C8H8INO4S (space group P-1) by r2SCAN+rVV10 shifted to the HSE06 gap => refractive index n (λ → ∞) 1.79, electronic contribution to the dielectric constant 3.21, refractive index at 589 nm 1.84, optical anisotropy Δn in the long-wavelength limit 0.374, refractive-index anisotropy at 589 nm 0.421, Abbe number (ν_d) 24
Th2CuC2 (space group I4/mmm) by r²SCAN => unscreened Drude plasma energy 3.72 eV, minimum Drude plasma frequency over polarization directions 3.58 eV, ħω of the lowest plasmon 14.39 eV, solar absorptance at zero transmittance 57 %, daylight transmittance of a 10 nm film 34 %, spectral width of the hyperbolic regime 0.00 eV